First-principles data

Calculations on TlGaSSe (#187) (+3% uniaxial deformation along [11-20]) with rVV10 yield a c-axis lattice parameter of 16.15 Å, a density of 5.816 g/cm³, an average nearest-neighbor distance ⟨d_NN⟩ of 2.585 Å, a smallest first-neighbour distance of gallium of 2.444 Å, a distance from Ga to its farthest first-shell neighbor of 2.500 Å and a ⟨ε_⊥⟩ of -0.873 %.
Calculations on ordered SnSr0.5Ca0.5Ti2O6 (#139) with PBE+U yield a calculated E_g of 1.69 eV.